{"compound": "gaseous Ni(OH)(dmamp)", "system": "name: (1-dimethylamino-2-methyl-2-propoxo)(hydroxo)nickel", "method": "ωB97M-V//ωB97X-D3(BJ)", "weight of Ni-centered 3d orbitals in the relaxed anion's excess-electron orbital [%]": 90, "weight of O-centered 2p orbitals in the relaxed anion's excess-electron orbital [%]": 7, "RMS radius of the excess-electron orbital in the relaxed anion [Å]": 1.0}